Calculations on an O atom (bonded to 2 In and 1 Ga at 1.86 to 2.22 Å) in InGaZnO₄ quenched into the amorphous state at 3 K ps⁻¹ (sample 4, generated by quenching, no defect introduced) with HSE06 on r2SCAN geometries (remark: such values missed their lab check; a learned potential made the glass) yield a quadrupole coupling C_Q of ¹⁷O of 5.68 MHz.